Calculated properties

Crystal  Symmetry  Method  Result
C11H18O3S2  C2  r²SCAN+rVV10  mean Bader basin volume (C) 7.7 Å³; mean Bader basin volume (H) 6.5 Å³; mean Bader basin volume (O) 14.9 Å³; mean Bader basin volume (S) 26.1 Å³
Ba4ORh  Cmcm, orthorhombic  DFT (r2SCAN)  mean Bader basin volume (Ba) 41.4 Å³; mean Bader basin volume (Rh) 46.6 Å³; mean Bader basin volume (O) 18.9 Å³